| compound | space group | method | cell volume per atom [Å³/atom] |
|---|---|---|---|
| ordered W₀.₂₅Mo₀.₇₅Se₀.₅S₁.₅ | P6̄m2 | r2SCAN+D4 | 18.8 |
| ordered Na₀.₅Li₀.₅As | P2₁/c | r²SCAN | 22.0 |
| Cs2PtF6 | P-3m1 | r2SCAN+rVV10 | 17.9 |
| LiScSe₂ | I4₁/amd | r2SCAN+rVV10 | 20.2 |
| B₂Co₂Mg | I4/mmm | r²SCAN | 9.6 |
| NaCd(SCN)3 | P63/m | r²SCAN | 23.9 |
| Ru₃ScSi₂ | P6/mmm | r2SCAN+rVV10 | 15.3 |
| ORb₆Te₂ | P3̄1m | r2SCAN+rVV10 | 42.6 |
| CuP₃Si₂ | Cc | HSE06+D3 | 17.3 |
| F₄K₃Tl | R3m | r²SCAN | 19.6 |
| Cu₄La₃O₂P₄ | I4/mmm | r²SCAN | 16.9 |
| LiCaOsH6 | I-4m2 | r²SCAN | 9.9 |